DFT results

[Tsu-Esaki tunnelling with the PBEsol/HSE06 barrier and PBEsol band mass] WC on 2.1 nm HfO2 and 0.5 nm SiO2, cap plane with 1 Sc, oxygen plane with 3 C: log₁₀ of the gate current density J_g = -5.35 A/cm²
[Tsu-Esaki tunnelling with the PBEsol/HSE06 barrier and PBEsol band mass] TiC on 2.2 nm HfO2 and 0.4 nm SiO2, cap plane with 1 Al, oxygen plane with 3 vacant, contact plane with 4 vacant, second plane with 1 N and 2 O: log₁₀ of the gate current density J_g = -6.21 A/cm²
[Tsu-Esaki tunnelling with the PBEsol/HSE06 barrier and PBEsol band mass] TiN/HfO2/SiO2 interface model with HfO2 and SiO2 thicknesses of 2.6 and 0.4 nm, 1 Y in its cap plane and 2 N in its oxygen plane: log₁₀ of the gate current density J_g = -5.15 A/cm²